DFT results

amorphous In-Ga oxide (In:Ga = 1:5), O atom (bonded to 3 Ga; 3.23 Å from the defect) at an O vacancy (charge +2; the missing O was bonded to 1 In and 2 Ga; nearest metals Ga at 2.1 Å, In at 2.3 Å, Ga at 3.1 Å, Ga at 3.5 Å and In at 3.6 Å) / HSE06 on r2SCAN geometries (remark: such values missed their lab check; a learned potential made the glass) / ¹⁷O QCC (C_Q): 5.28 MHz
wurtzite zinc oxide, Ru dopant on a Zn site / r2SCAN (remark: this charge state isn't settled) / distance between Ru and its nearest neighbor O in the +3 charge state: 1.82 Å / Ru off-site displacement, q = +3: 0.32 Å / distance between Ru and its nearest neighbor O in the +2 charge state: 1.90 Å / Ru off-site displacement, q = +2: 0.32 Å / distance between Ru and its nearest neighbor O in the +1 charge state: 1.99 Å / Ru off-site displacement, q = +1: 0.34 Å
bixbyite indium oxide, Hg dopant on an In site, at the In site with 6 O neighbors (average distance 2.19 Å), spin moment 0 μB in the +1 charge state and 1 μB in the 0 charge state / HISS (remark: a lower electronic state was found; such values missed their lab check) / Franck–Condon relaxation energy in charge state +1 after a vertical transition from charge state 0: 1.02 eV / dimensionless Huang–Rhys coupling constant S for the defect relaxing in charge state +1 from its charge 0 geometry: 22 / effective phonon frequency ħΩ for charge state +1 in the +1/0 configuration coordinate diagram: 42 meV / Franck–Condon relaxation energy in charge state 0 after a vertical transition from charge state +1: 1.21 eV / dimensionless Huang–Rhys coupling constant S for the defect relaxing in charge state 0 from its charge +1 geometry: 29 / effective phonon frequency ħΩ for charge state 0 in the +1/0 configuration coordinate diagram: 38 meV
Au (Fm-3m), Cu on Au's site at the coherent twin boundary on (111), relative to its site in the bulk / r2SCAN (VASP) (remark: not checked against measurements) / site energy at 0.0 Å from the fault center (hexagonal stacking): 0.016 eV / relative energy of the site with local cubic stacking at a distance of 2.4 Å from the middle of the fault: 0.010 eV / relative energy of the site with local cubic stacking at a distance of 4.8 Å from the middle of the fault: -0.001 eV